Simulation summary

We ran r²SCAN with HSE06 band edges on Cu vacancy in Cu6SnWSe8 (F-43m) and found that its (0/−) CTL above the VBM is 0.14 eV and its (0/−) CTL below the CBM is 0.91 eV. We ran r²SCAN+rVV10 with HSE06 band edges on a zinc antisite on the tin site in tetragonal Zn₂SnSe₄ (I-4) (remark: further charges may be stable) and found that its (−/2−) CTL above the VBM is 0.93 eV and its (−/2−) CTL below the CBM is 0.84 eV.